Simulation summary

[RPBE on r2SCAN+rVV10 geometries] wurtzite Al0.67Sc0.33N(0001) film sandwiched between Ti-terminated TiN(111) electrodes under short-circuit conditions, d = 8 cation planes, chain-ordered alloy, rock-salt TiN strained to the film, ideal abrupt interfaces, one domain, Pt for the metal of the first electrode plane at the top interface, polarized toward the top interface (remark: not checked against measurements; the electrode is strained by up to 5.6%; an electrode reconstructed): through-thickness electric field in the film (positive along P, negative against it) = 8.6 MV/cm
[r2SCAN+rVV10] (001)-oriented polar orthorhombic Hf0.5Zr0.5O2 (space group Pca2_1) between short-circuited (110)-oriented molybdenum electrodes, 8 cation planes thick, ordered alloy, bcc Mo strained to fit the film, abrupt single-domain model, polarization counted from cubic fluorite, with Zn in place of all the outermost cations and 1 O removed for each outermost cation at its top interface, polarized away from the top interface (remark: not checked against measurements): through-thickness electric field in the film (positive along P, negative against it) = -5.8 MV/cm
[r2SCAN+rVV10] (001)-oriented polar orthorhombic Hf0.5Zr0.5O2 (space group Pca2_1) between short-circuited nitrogen-terminated TiN(111) electrodes, 8 cation planes thick, ordered alloy, rock-salt TiN strained to fit the film, abrupt single-domain model, polarization counted from cubic fluorite, with 1 O removed for each outermost cation at its top interface, polarized toward the top interface (remark: not checked against measurements; an electrode reconstructed): through-thickness electric field in the film (positive along P, negative against it) = -5.0 MV/cm